{"compound": "VNi2Sn", "space_group": "Fm-3m", "system": "in the unit cell of NbNi2Sn", "method": "r2SCAN meta-GGA", "density of states within about 0.2 eV of the Fermi energy [states/eV per atom]": 1.037, "average band velocity magnitude at E_F [10⁵ m/s]": 2.359, "spin polarization near the Fermi level [%]": 39.42, "maximum spin magnetic moment on a single atom [μ_B]": 1.977}
{"compound": "Ag2CuSbO4", "space_group": "P1", "system": "in the unit cell of Ag2CuAsO4", "method": "GAM", "density of states within about 0.2 eV of the Fermi energy [states/eV per atom]": 0.201}
{"compound": "La4Pd2Zn2BC", "space_group": "I4/mmm", "system": "uniaxially strained by +2.4% along [100]", "method": "DFT (PBEsol)", "density of states within about 0.2 eV of the Fermi energy [states/eV per atom]": 0.670, "E_strain [meV atom⁻¹]": 1.899, "uniaxial tensile stress (negative in compression) [GPa]": 1.106}
{"compound": "TaVB4", "space_group": "Immm", "method": "BEEF-vdW", "density of states within about 0.2 eV of the Fermi energy [states/eV per atom]": 0.406}
{"compound": "CoPt8", "space_group": "I4/mmm", "system": "at 10 GPa", "method": "LDA (VWN)", "density of states within about 0.2 eV of the Fermi energy [states/eV per atom]": 1.404, "spin polarization near the Fermi level [%]": -34.24, "maximum spin magnetic moment on a single atom [μ_B]": 2.031}
{"compound": "NiAs-type ScTe", "space_group": "P63/mmc", "system": "+2% uniaxial strain along [1-100]", "method": "DFT (PBEsol)", "density of states within about 0.2 eV of the Fermi energy [states/eV per atom]": 0.804}
{"compound": "Si5Ge3Sn2", "space_group": "R3m", "method": "r2SCAN+rVV10+SOC", "density of states within about 0.2 eV of the Fermi energy [states/eV per atom]": 0.049}
{"compound": "Pt2AuCu", "space_group": "P4/mmm", "system": "in the unit cell of Ni2AuCu", "method": "r2SCAN+SOC", "density of states within about 0.2 eV of the Fermi energy [states/eV per atom]": 0.704}
{"compound": "SrPbCu2O2S2", "space_group": "P3m1", "method": "HSE06 hybrid DFT", "density of states within about 0.2 eV of the Fermi energy [states/eV per atom]": 0.523}
{"compound": "AuB4", "space_group": "R-3m", "method": "optB88-vdW", "density of states within about 0.2 eV of the Fermi energy [states/eV per atom]": 0.314}
{"compound": "VCuGa2", "space_group": "P4/mmm", "method": "r2SCAN+D3(BJ)-ATM", "density of states within about 0.2 eV of the Fermi energy [states/eV per atom]": 0.296, "average band velocity magnitude at E_F [10⁵ m/s]": 4.794}
{"compound": "Hf2WPd", "space_group": "P4/mmm", "system": "+3% uniaxial strain along [110]", "method": "DFT-LDA", "density of states within about 0.2 eV of the Fermi energy [states/eV per atom]": 0.718, "average band velocity magnitude at E_F [10⁵ m/s]": 4.065}